With HSE12s, we obtain for Ba2PdCu3Ga4 (space group P-4m2) a volume of 21.8 Å³ per atom.